Simulation summary

| compound | symmetry | case | method | remark | result |
|---|---|---|---|---|---|
| HfSnO4 | Cmmm | - | r²SCAN | - | optical dielectric constant 4.18; wavenumber of the lowest optical phonon at the Γ point 121 1/cm; highest zone-centre phonon wavenumber with the longitudinal-optical (LO) correction 778 1/cm; mean infrared-active phonon frequency 258 1/cm; smallest principal static dielectric constant 14.2 |
| Hf2PdSb3 | P-4m2 | - | GGA-PBEsol | - | cell volume per atom 21.5 A^3/atom |
| MgGaAlS4 | I-4 | - | r²SCAN+rVV10 | - | lattice thermal conductivity κ_a at 300 K from r2SCAN BTE calculations 9.84 W/m-K; phonon thermal conductivity along b at 300 K from r²SCAN Boltzmann transport calculations 9.84 W/m-K; κ_L,c(300 K) from DFT (r2SCAN) + phonon BTE 13.42 W/m-K; Λ at κ_cum/κ_L = 0.5 (r2SCAN phonon BTE, 300 K) 89.5 nm; mean κ_lat at 300 K with no phonon–isotope scattering (r2SCAN phonon BTE) 11.20 W/m-K; proportion of heat-carrying phonon scattering due to four-phonon interactions in an r2SCAN BTE calculation at 300 K 6.0 % |
| InAl2P3 | Imm2 | - | r²SCAN+rVV10 | - | formation energy from the elements -0.60 eV/atom |
| CdBeSi2N4 | I-4 | - | Meep, on r²SCAN with the gap of HSE06 | - | WGP extinction ratio at 193 nm 18.6 dB; wire-grid transmittance T at λ = 193 nm 25 % |
| LaIr2Al2 | P4/nmm | - | r²SCAN | - | cell volume per atom 18.9 A^3/atom |
| Zr2CAs | P63/mmc | - | r²SCAN+rVV10 | - | shear modulus μ 109 GPa; Young's modulus (Y) 270 GPa |
| Zr4Al5 | I4/mmm | - | r²SCAN with the coupling to phonons | - | electronic heat capacity coefficient calculated with r2SCAN, after any correction for spin-orbit interaction 20.90 mJ/(mol K²) |
| MgRh2 | P6_3/mmc | - | r²SCAN+rVV10 | - | bulk modulus B_0 174 GPa |
| SrCaMn(PO4)2 | P-1 | - | r²SCAN+U | - | largest atomic magnetic moment 4.14 μ_B; J_s 0.00 T; energy of the lowest non-ferromagnetic order relative to the ferromagnetic state -4 meV per magnetic atom |
| Tm5Co2Au | I4/mcm | - | r²SCAN | - | mass per unit volume 10.95 g/cc; Fermi-level density of states 0.62 per eV per atom |
| HP-bismuth oxide | - | (10-11) surface | r²SCAN | - | γ_surf 0.42 J/m^2 |
| scandium oxide | R-3c | - | r²SCAN | - | total magnetic moment per atom 0.00 μB/atom |
| Pr4Ge2Cl3 | P-3m1 | - | rev-vdW-DF2 | 4f moments left out | total magnetic moment per atom 0.00 μB/atom |
| TaRhSn | F-43m | - | r²SCAN's bands fitted to HSE06's (with spin-orbit coupling) | - | band-gap energy of the bands employed, from HSE06 with spin-orbit coupling (SOC) 1.45 eV |
| Mg2Ge3O8 | P6_3mc | - | r²SCAN | - | bulk modulus B_0 163 GPa |
| Sm2MgSe4 | Fd-3m | (100) surface | r²SCAN | - | γ_surf 0.51 J/m^2 |
| Sn5Se6 | C2/m | - | r²SCAN+rVV10 | - | cell volume per atom 27.0 A^3/atom |
| chalcopyrite zinc tin antimonide | - | - | r²SCAN | - | shear modulus μ 27 GPa; Young's modulus (Y) 68 GPa |
| β-WB | Cmcm | (111) surface | r²SCAN | - | work function φ 4.78 eV |
| AgMg2InTe4 | I-42m | - | a fit to the RPA's screening (on r²SCAN's bands) | - | screening parameter 1.11 Å⁻¹ |
| strontium metavanadate | Pbcn | - | phonons at Γ and the response to a field (r²SCAN) | - | zero-frequency dielectric constant ε(0) given to AMSET 21.1; effective polar phonon energy 61 meV |
| Cu2GeTe2Se | Imm2 | - | r²SCAN | - | shear modulus μ 26 GPa; Young's modulus (Y) 67 GPa |
| Sc2Fe3Co | R-3m | - | r²SCAN | - | cell volume per atom 14.5 A^3/atom |